Compound & Space group & System & Theory & Remark & Result \\
\hline
W3Mo3Ni2 & P4mm, no. 99 & - & HSE12+SOC & - & density of states within about 0.2 eV of the Fermi level 0.547 states/eV per atom \\
Ir3Co & I4/mmm & +2% uniaxial strain along [001], other dimensions held & DFT-HSE06 & - & density of states within about 0.2 eV of the Fermi level 0.561 states/eV per atom; spin polarisation near the Fermi level -15.64 %; largest spin moment on one atom 2.301 μB \\
Mg3Y3PtCu2 & P-62m, no. 189 & under 2 GPa & OFR2 & - & density of states within about 0.2 eV of the Fermi level 0.980 states/eV per atom \\
Pt3Te2 & R32, no. 155 & +0.75% (11-20) biaxial strain & DFT-r2SCAN & - & density of states within about 0.2 eV of the Fermi level 0.302 states/eV per atom; energy relative to the unstrained cell 1.146 meV/atom; mean in-plane stress, positive in tension 1.208 GPa \\
V2NbCo3 & P4/mmm, no. 123 & - & HSEsol & doubtful: it relaxed to a cell whose proportions differ from the given one's by over 8% & density of states within about 0.2 eV of the Fermi level 0.280 states/eV per atom; spin polarisation near the Fermi level 37.23 %; shear modulus (Hill average) 105.6 GPa; Young's modulus (Hill average) 269.8 GPa; elastic constant C11 317.7 GPa; elastic constant C12 144.4 GPa \\
L12 USn3 & - & - & DFT (LDA) & not the ground state; doubtful: a missing or small moment may come from starting with too little spin, or none & density of states within about 0.2 eV of the Fermi level 1.637 states/eV per atom; mean Fermi velocity 2.134 10⁵ m/s; largest spin moment on one atom 0.001 μB \\
Mg4AuCu2Al & C2/m, no. 12 & +2.25% [100]/[010] shear strain & DFT (LDA) & - & density of states within about 0.2 eV of the Fermi level 0.285 states/eV per atom \\
IrCuAl2 & Cmme, no. 67 & under 1.5 GPa & DFT-PBEsol & - & density of states within about 0.2 eV of the Fermi level 0.081 states/eV per atom \\
Sc4PSeS2 & P2/m, no. 10 & -2% (100) biaxial strain & DFT-PBEsol & - & density of states within about 0.2 eV of the Fermi level 0.394 states/eV per atom; energy relative to the unstrained cell 7.258 meV/atom; mean in-plane stress, positive in tension -3.187 GPa \\
HfPt7 & I4/mmm & - & DFT-r2SCAN & - & density of states within about 0.2 eV of the Fermi level 0.849 states/eV per atom \\
TaIrCo4 & F-43m & - & DFT-PBEsol & - & density of states within about 0.2 eV of the Fermi level 1.646 states/eV per atom; spin polarisation near the Fermi level -57.19 %; shear modulus (Hill average) 112.8 GPa; Young's modulus (Hill average) 294.4 GPa; elastic constant C11 402.1 GPa; elastic constant C12 178.0 GPa \\
Ca4AgPd3Zn2 & C2 & - & DFT-HSE06 & - & density of states within about 0.2 eV of the Fermi level 0.377 states/eV per atom \\